{"compound": "γ-InSe (R3m) doped with Cd on 6.25% of the In sites (1.1×10²¹ cm⁻³)", "system": "bulk layered material, dopants in the neutral charge state, periodically repeated, on the site beside 3 Se and 1 In below the midplane of its layer (along z), pristine-host r2SCAN+rVV10 cell, 3m point symmetry, without SOC", "method": "r2SCAN on r2SCAN+rVV10 geometries", "remark": "the same calculation in HSE06 missed its lab check; another form is close in energy, and other methods may prefer it", "absorption-edge blueshift of the pristine host in the rigid-band approximation (RBA) at equivalent hole doping [eV]": 0.889, "optical m* (undoped host, RBA, same hole density p) [m₀]": 0.668, "unscreened free-carrier plasma energy from rigid emptying of the undoped host's valence bands to the same hole concentration [eV]": 1.48}
{"compound": "MgZnO2 (Pmc2₁) with 6.25% Nb substitution for Zn (1.3×10²¹ cm⁻³)", "system": "long-range-ordered alloy, regularly spaced neutral dopants, constrained to the pristine r2SCAN cell, no SO coupling", "method": "LAK on r2SCAN geometries", "remark": "the same calculation in HSE06 missed its lab check", "Burstein–Moss shift of the undoped host at the same electron concentration in the rigid-band approximation [eV]": 1.094, "optical effective mass m*_opt from rigidly filling the undoped host's conduction band with as many electrons [m₀]": 0.505, "ħω_p (unscreened, undoped host in the RBA, equal electron density) [eV]": 1.90}
{"compound": "InSb (F-43m) with S replacing 6.25% of the Sb atoms (9.0×10²⁰ cm⁻³)", "system": "periodically repeated neutral impurity, at the pure host's r2SCAN+rVV10 lattice constants, SOC not included", "method": "LAK on r2SCAN geometries", "remark": "the same calculation in HSE06 missed its lab check", "Burstein–Moss shift of the undoped host at the same electron concentration in the rigid-band approximation [eV]": 1.071, "optical effective mass m*_opt from rigidly filling the undoped host's conduction band with as many electrons [m₀]": 0.210, "ħω_p (unscreened, undoped host in the RBA, equal electron density) [eV]": 2.43}
{"compound": "Be-doped GaAlAs2 (P-4m2, 6.25% of Ga sites substituted, 6.8×10²⁰ cm⁻³)", "system": "long-range-ordered alloy, regularly spaced neutral dopants, constrained to the pristine r2SCAN cell, no SO coupling", "method": "r2SCAN meta-GGA", "remark": "the same calculation in HSE06 missed its lab check", "absorption-edge blueshift of the pristine host in the rigid-band approximation (RBA) at equivalent hole doping [eV]": 0.266, "optical m* (undoped host, RBA, same hole density p) [m₀]": 0.484, "unscreened free-carrier plasma energy from rigid emptying of the undoped host's valence bands to the same hole concentration [eV]": 1.40}
{"compound": "heavily selenium-doped InN (P63mc, 6.25% of the nitrogen replaced, 2.0×10²¹ dopant atoms/cm³)", "system": "periodic neutral impurities, r2SCAN lattice of the undoped host, spin-orbit coupling neglected", "method": "LAK on r2SCAN geometries", "remark": "the same calculation in HSE06 missed its lab check", "Burstein–Moss shift of the undoped host at the same electron concentration in the rigid-band approximation [eV]": 2.276, "optical effective mass m*_opt from rigidly filling the undoped host's conduction band with as many electrons [m₀]": 0.556, "ħω_p (unscreened, undoped host in the RBA, equal electron density) [eV]": 2.23}
{"compound": "ZnSe (F-43m) with Cu on 6.25% of the Zn sites (1.4×10²¹ cm⁻³)", "system": "periodic array of neutral dopants, at the undoped r2SCAN lattice, no spin-orbit coupling", "method": "HSE06 on r2SCAN geometries", "remark": "this method missed its lab check", "absorption-edge blueshift [eV]": -0.051}
{"compound": "S-doped GaAlAs2 (P-4m2, 3.12% of As sites substituted, 6.8×10²⁰ cm⁻³)", "system": "long-range-ordered alloy, regularly spaced neutral dopants, constrained to the pristine r2SCAN cell, no SO coupling", "method": "LAK on r2SCAN geometries", "remark": "the same calculation in HSE06 missed its lab check", "Burstein–Moss shift of the undoped host at the same electron concentration in the rigid-band approximation [eV]": 0.254, "optical effective mass m*_opt from rigidly filling the undoped host's conduction band with as many electrons [m₀]": 0.354, "ħω_p (unscreened, undoped host in the RBA, equal electron density) [eV]": 1.63}
{"compound": "GaSb (F-43m) with Sn replacing 1.56% of the Ga atoms (2.7×10²⁰ cm⁻³)", "system": "periodically repeated neutral impurity, at the pure host's r2SCAN+rVV10 lattice constants, SOC not included", "method": "LAK on r2SCAN geometries", "remark": "the same calculation in HSE06 missed its lab check", "Burstein–Moss shift of the undoped host at the same electron concentration in the rigid-band approximation [eV]": 0.387, "optical effective mass m*_opt from rigidly filling the undoped host's conduction band with as many electrons [m₀]": 0.162, "ħω_p (unscreened, undoped host in the RBA, equal electron density) [eV]": 1.53}
{"compound": "Ge:Mg (Fd-3m, [Mg] = 6.8×10²⁰ cm⁻³, 1.56% of Ge sites)", "system": "neutral dopants arranged periodically, fixed undoped r2SCAN cell, without spin-orbit interaction, E_c evaluated at L", "method": "TASK on r2SCAN geometries", "remark": "the same calculation in HSE06 missed its lab check; the band is ill-defined at some k-points; the Fermi level is uncertain", "absorption-edge blueshift [eV]": 0.752}
{"compound": "rutile GeO2:Sb (P42/mnm) with Sb_Ge on 2.08% of Ge sites, 7.5×10²⁰ cm⁻³", "system": "periodic neutral impurities, r2SCAN lattice of the undoped host, spin-orbit coupling neglected", "method": "r2SCAN meta-GGA", "remark": "the same calculation in HSE06 missed its lab check", "Burstein–Moss shift of the undoped host at the same electron concentration in the rigid-band approximation [eV]": 1.048, "optical effective mass m*_opt from rigidly filling the undoped host's conduction band with as many electrons [m₀]": 0.412, "ħω_p (unscreened, undoped host in the RBA, equal electron density) [eV]": 1.58}
{"compound": "ZnTe (F-43m) with P on 3.12% of the Te sites (5.6×10²⁰ cm⁻³)", "system": "periodic array of neutral dopants, at the undoped r2SCAN+rVV10 lattice, no spin-orbit coupling", "method": "TASK on r2SCAN geometries", "remark": "the same calculation in HSE06 missed its lab check", "absorption-edge blueshift [eV]": 0.232, "hole effective mass from the plasma frequency [m₀]": 0.528, "unscreened plasma frequency [eV]": 1.20}
{"compound": "R3m phase of InGaZnO4 with zirconium impurities occupying 4% of the zinc lattice sites (4.9×10²⁰ per cm³)", "system": "crystal with separate Ga and Zn layers, neutral dopants in a periodic supercell, undoped r2SCAN lattice parameters, without SOC", "method": "r2SCAN meta-GGA", "remark": "the same calculation in HSE06 missed its lab check", "Burstein–Moss shift of the undoped host at the same electron concentration in the rigid-band approximation [eV]": 1.141, "optical effective mass m*_opt from rigidly filling the undoped host's conduction band with as many electrons [m₀]": 0.415, "ħω_p (unscreened, undoped host in the RBA, equal electron density) [eV]": 1.81}
{"compound": "Zn2SnO4 (P4122) with In on 6.25% of the Zn sites (1.5×10²¹ cm⁻³)", "system": "periodic array of neutral dopants, site beside 6 O, at the undoped r2SCAN lattice, site symmetry 2, no spin-orbit coupling", "method": "r2SCAN meta-GGA", "remark": "the same calculation in HSE06 missed its lab check; another form is close in energy, and other methods may prefer it", "Burstein–Moss shift of the undoped host at the same electron concentration in the rigid-band approximation [eV]": 1.375, "optical effective mass m*_opt from rigidly filling the undoped host's conduction band with as many electrons [m₀]": 0.471, "ħω_p (unscreened, undoped host in the RBA, equal electron density) [eV]": 2.13}
{"compound": "MgZnO2 (Pmc2₁) with 6.25% In substitution for Mg (1.3×10²¹ cm⁻³)", "system": "long-range-ordered alloy, regularly spaced neutral dopants, constrained to the pristine r2SCAN cell, no SO coupling", "method": "HSE06 on r2SCAN geometries", "remark": "this method missed its lab check", "Burstein–Moss shift of the undoped host at the same electron concentration in the rigid-band approximation [eV]": 1.117, "optical effective mass m*_opt from rigidly filling the undoped host's conduction band with as many electrons [m₀]": 0.488, "ħω_p (unscreened, undoped host in the RBA, equal electron density) [eV]": 1.93}
{"compound": "In2O3 (Ia-3) with Zr on 1.56% of the In sites (4.8×10²⁰ cm⁻³)", "system": "periodic array of neutral dopants, site beside 6 O, at the undoped r2SCAN lattice, site symmetry 2, no spin-orbit coupling", "method": "r2SCAN meta-GGA", "remark": "the same calculation in HSE06 missed its lab check; another form is close in energy, and other methods may prefer it", "Burstein–Moss shift of the undoped host at the same electron concentration in the rigid-band approximation [eV]": 0.854, "optical effective mass m*_opt from rigidly filling the undoped host's conduction band with as many electrons [m₀]": 0.329, "ħω_p (unscreened, undoped host in the RBA, equal electron density) [eV]": 1.41}